According to SevenNet-0 (machine-learned potential), strontium lead fluoride (SrPb2F6) in No. 164 has a formation enthalpy of -2.89 eV/atom.